First-principles data

an orthorhombic PbTe2(001) slab (Pnnm) (9.5 Å film) was studied in SCAN, where its electron affinity (EA) equals 3.9 eV.
A two-dimensional structure of TiSn4S5Se5 was studied in PBEsol (remark: doubtful: it relaxed to a cell whose proportions differ from the given one's by over 8%), where its electron affinity (EA) equals 5.7 eV.
The (100) surface of In2TiO3 (Pnma) (17.9 Å film) was studied in PBEsol, where its electron affinity (EA) equals 3.6 eV.
A sheet of YHBrI (R3m) (3 layers) was studied in TASK (remark: doubtful), where its electron affinity (EA) equals 2.7 eV.
A (001) slab of orthorhombic Ba2Si (dibarium silicide) (Pnma) (14.9 Å film) was studied in r²SCAN+D3(BJ), where its electron affinity (EA) equals 1.8 eV.
A sheet of HfSHBr (R3m) (2 layers) was studied in HSE06+D3 (remark: doubtful), where its electron affinity (EA) equals 5.5 eV.
Within HSE12, a (110) film of FeP4 (about 9 Å thick, with Sb for the outermost P) is found to have an electron affinity (EA) of 3.6 eV.
Within EV93, a rhombohedral Pb4CdS3Se2(11-20) slab (R3m) (6.2 Å film) (remark: doubtful: the cell's symmetry or starting geometry may have kept it from a lower structure) is found to have an electron affinity (EA) of 3.4 eV.
Within r²SCAN+SOC, a tetragonal ordered In0.2Al0.8N(100) slab (I-4) (10.6 Å film) is found to have an electron affinity (EA) of 4.9 eV.
a cubic K2NaCrH6(110) slab (Fm-3m) (8.5 Å film) was studied in GAM, where its electron affinity (EA) equals 2.7 eV.
Within HISS+SOC, a monoclinic BiIn2GaS6(010) slab (P2_1/m) (3.8 Å film) is found to have an electron affinity (EA) of 4.2 eV.
an orthorhombic Sr2Pb(001) slab (Pnma) (20.2 Å film) was studied in TASK, where its electron affinity (EA) equals 1.4 eV.
Within HSE06, the (11-20) surface of InAl2NAs2 (P3m1) (3.9 Å film) is found to have an electron affinity (EA) of 3.4 eV.
a trigonal MgPbSnSe3(11-20) slab (P3m1) (6.2 Å film) was studied in r²SCAN, where its electron affinity (EA) equals 4.0 eV.
A two-dimensional structure of trigonal Ag2TeI6 (P-31m) (2 layers) was studied in HISS+SOC, where its electron affinity (EA) equals 4.5 eV.
an orthorhombic BaMg2O3(100) slab (Immm) (3.5 Å film) was studied in PBEsol, where its electron affinity (EA) equals 1.9 eV.
a tetragonal PdCrO4(100) slab (I4_1md) (9.5 Å film) was studied in HSE06 (remark: doubtful), where its electron affinity (EA) equals 6.3 eV.
Within HSE06, a rhombohedral KTlCl2(11-20) slab (R3m) (4.3 Å film) is found to have an electron affinity (EA) of 1.4 eV.
Within r²SCAN, the (100) surface of Ag2GeS2Te (Imm2) (6.2 Å film) is found to have an electron affinity (EA) of 4.5 eV.
an orthorhombic InCdBr3(001) slab (Pnma) (15.1 Å film) was studied in N12, where its electron affinity (EA) equals 3.3 eV.
an orthorhombic YNbN2O(010) slab (Pmc2_1) (6.2 Å film) was studied in r²SCAN, where its electron affinity (EA) equals 3.6 eV.
A two-dimensional structure of orthorhombic YSI (Pmmn) (1 layer) was studied in LDA, where its electron affinity (EA) equals 4.0 eV.
A two-dimensional structure of orthorhombic ZrSnS2Se2 (Pmn2_1) (3 layers) was studied in HSE06+D3(BJ), where its electron affinity (EA) equals 6.0 eV.
Within HISS, a cubic Rb2KCoH6(110) slab (Fm-3m) (5.9 Å film) is found to have an electron affinity (EA) of 1.1 eV.
Within HISS, a two-dimensional structure of monoclinic MgPbBr4 (P2/m) (2 layers) is found to have an electron affinity (EA) of 3.4 eV.
Within LDA, an orthorhombic ordered PbS0.4Se0.2Te0.4(010) slab (Imm2) (12.4 Å film) is found to have an electron affinity (EA) of 3.7 eV.
a monoclinic Rb2AuCuTe2(010) slab (C2/m) (8.1 Å film) was studied in revTPSS, where its electron affinity (EA) equals 3.0 eV.
The (110) surface of Sr2PtH6 (Cmce) (5.1 Å film) was studied in HSE06, where its electron affinity (EA) equals 1.6 eV.
Within r²SCAN, a trigonal RbMgCrBr6(11-20) slab (P312) (13.3 Å film) is found to have an electron affinity (EA) of 5.4 eV.
a tetragonal SrAu2P(100) slab (I-4m2) (8.7 Å film) was studied in r²SCAN, where its electron affinity (EA) equals 3.5 eV.
a rhombohedral HgInPSe(11-20) slab (R3m) (12.6 Å film) was studied in PBEsol, where its electron affinity (EA) equals 4.6 eV.
an orthorhombic ordered In0.5Al0.5S(010) slab (Ima2) (9.0 Å film) was studied in mBEEF, where its electron affinity (EA) equals 3.1 eV.